Computed values

r²SCAN+U and HSE06 predicts that Ba3 Ca1 Mo2 O9 in C2 (remark: signs depend on the cell's orientation) has a piezoelectric strain coefficient (d14) of -1.8 pC/N, a piezoelectric strain coefficient (d16) of -6.3 pC/N, a piezoelectric strain coefficient (d21) of -2.9 pC/N, a piezoelectric strain coefficient (d22) of 0.0 pC/N, a piezoelectric strain coefficient (d23) of -4.8 pC/N and a piezoelectric strain coefficient (d25) of -0.4 pC/N.